Calculated properties

According to r2SCAN+rVV10, Na₂BaMgN₂O₈ (P3̄) has a conduction-band effective mass of 0.68 m0.

According to DFT (PBEsol), O-site N (NO) (site 5 of 6) in La₃YO₆ (Cm) (8.33% N) has a total spin moment per cell of 1 Bohr magnetons.